DFT results

Q: What does GGA-PBEsol give for tetragonal ordered ZnSn0.5Ge0.5P2 in I-4, #82 (remark: without LO-TO splitting)?
A: The highest zone-center phonon is 367 cm⁻¹.